According to r2SCAN+rVV10, Fm-3m BaO(100) on P63/mmc Al5C3N(0001) has a work of separation of 0.960 J/m², a shortest distance across of 1.91 Å and an interface dipole of -2.08 eV.
At the r2SCAN+rVV10 level, a Li(100)/TaAs2(20-1) stack shows a work of separation of 2.23 J/m², a shortest distance across of 2.41 Å and a contact potential of -2.07 eV.
According to r2SCAN+rVV10, a Mg2Sn(110)/CdTe(110) stack has a work of separation of 1.08 J/m², a shortest distance across of 2.79 Å and an interface dipole of -0.0930 eV.
At the r2SCAN+rVV10 level, an AlB2(0001)/Cu(111) stack, coincidence cell 2 shows a work of separation of 3.36 J/m², a shortest distance across of 2.05 Å and a contact potential of 1.11 eV.
At the r2SCAN+rVV10 level, a cubic HfO2(110)/ZnSe2(110) stack shows a work of separation of 0.884 J/m², a shortest distance across of 1.81 Å and an interface dipole of -1.63 eV.
At the r2SCAN+rVV10 level, a Nb21S8(100)/LaH2(111) stack shows a work of separation of 1.92 J/m², a shortest distance across of 1.93 Å and a contact potential of 1.39 eV.
At the r2SCAN+rVV10 level, a HgIn(10-14)/RbTbSe2(0001) stack (remark: this method failed a lab check: work of separation) shows a work of separation of 0.697 J/m².
At the r2SCAN+rVV10 level, the Ni(111)/LaOCl(001) (matlockite type) interface (remark: this method failed a lab check: a work of adhesion's change between two substrates) shows a work of separation of 0.630 J/m², a work of adhesion (at most twice the metal's surface energy) of 0.628 J/m² and a contact angle of 138 degrees.
According to r2SCAN+rVV10, a Sn(110)/ZrTe5(010) stack has a work of separation of 0.270 J/m², a shortest distance across of 2.93 Å and a contact potential of -0.0826 eV.
At the r2SCAN+rVV10 level, Fm-3m Au(111) on Pnnm OsP2(001) (remark: this method failed a lab check: work of separation) shows a work of separation of 2.43 J/m².
At the r2SCAN+rVV10 level, a SrNbO3(010)/ZrAl3(001) stack shows a work of separation of 2.62 J/m², a shortest distance across of 2.03 Å and a contact potential of -2.34 eV.
According to r2SCAN+rVV10, a Pb(110)/As2Se3(010) stack (remark: this method failed a lab check: work of separation) has a work of separation of 0.409 J/m².
At the r2SCAN+rVV10 level, a TaNi2(001)/Pd3B(110) stack shows a work of separation of 4.06 J/m², a shortest distance across of 1.92 Å and a contact potential of 0.253 eV.
According to r2SCAN+rVV10, a Ba2ZrO4(001)/BaZrO3(100) stack has a work of separation of 2.78 J/m², a shortest distance across of 2.09 Å and an interface dipole of -1.58 eV.
According to r2SCAN+rVV10, a HfN(100)/HfSe2(0001) stack (remark: this method failed a lab check: work of separation) has a work of separation of 1.53 J/m².
According to r2SCAN+rVV10, an Al(111)/Ti(0001) stack has a work of separation of 3.63 J/m², a shortest distance across of 2.60 Å and a contact potential of -0.553 eV.
According to r2SCAN+rVV10, I41/amd YSi2(001) on Cmcm Sr3Sn2O7(100) (remark: this method failed a lab check: work of separation) has a work of separation of 0.791 J/m².
According to r2SCAN+rVV10, Pbcn CaB2O4(101) on I4/mmm Rb2CaH4(001) has a work of separation of 0.584 J/m², a shortest distance across of 1.38 Å and an interface dipole of 1.83 eV.
At the r2SCAN+rVV10 level, Fm-3m Au(100) on Ibam Na3AgO2(110) (remark: this method failed a lab check: work of separation) shows a work of separation of 1.11 J/m².
According to r2SCAN+rVV10, a Ti3AlC(110)/SrPd5(10-10) stack has a work of separation of 5.66 J/m², a shortest distance across of 2.41 Å and a contact potential of -1.94 eV.
At the r2SCAN+rVV10 level, Fm-3m Al(110) on Pmn21 Ag3PSe4(010) (remark: this method failed a lab check: work of separation) shows a work of separation of 0.985 J/m².
According to r2SCAN+rVV10, an YB12(100)/HfB2(11-20) stack has a work of separation of 4.42 J/m², a shortest distance across of 1.72 Å and a contact potential of 0.680 eV.
According to r2SCAN+rVV10, Fm-3m CeO2(111) on I4/mmm Bi2O2Se(101) has a work of separation of 0.410 J/m², a shortest distance across of 2.56 Å and an interface dipole of 0.0650 eV.
At the r2SCAN+rVV10 level, P63/mmc BN(0001) on I-42d CuGaS2(110), fit 2 shows a work of separation of 0.263 J/m², a shortest distance across of 3.22 Å and an interface dipole of -0.200 eV.
At the r2SCAN+rVV10 level, a cubic TaN(100)/Zr2N2S(0001) stack (remark: this method failed a lab check: work of separation) shows a work of separation of 2.36 J/m².
At the r2SCAN+rVV10 level, a RbLaO2(0001)/WSe2(0001) stack shows a work of separation of 0.232 J/m², a shortest distance across of 3.47 Å and an interface dipole of -2.21 eV.
According to r2SCAN+rVV10, a Zr3AlN(001)/MoC(10-10) stack, coincidence cell 2 has a work of separation of 4.22 J/m², a shortest distance across of 1.98 Å and a contact potential of -1.48 eV.
According to r2SCAN+rVV10, Ag(111) on LaScO3(100) (orthorhombic perovskite structure) (remark: this method failed a lab check: a work of adhesion's change between two substrates) has a work of separation of 0.870 J/m², a work of adhesion (at most twice the metal's surface energy) of 0.874 J/m² and a contact angle of 107 degrees.
At the r2SCAN+rVV10 level, Cmcm NiB(111) on Pmc21 AlGaN2(110) [wurtzite (10-10)], fit 2 (remark: this method failed a lab check: work of separation) shows a work of separation of 2.46 J/m².
At the r2SCAN+rVV10 level, an Al(100)/YSb(100) stack shows a work of separation of 1.13 J/m², a shortest distance across of 2.95 Å and a contact potential of 0.208 eV.
According to r2SCAN+rVV10, a NdHg(110)/Ta(110) stack has a work of separation of 2.85 J/m², a shortest distance across of 2.93 Å and a contact potential of -1.52 eV.
According to r2SCAN+rVV10, a Cu3Au(100)/BeAl2O4(101) stack, coincidence cell 2 (remark: this method failed a lab check: work of separation) has a work of separation of 1.41 J/m².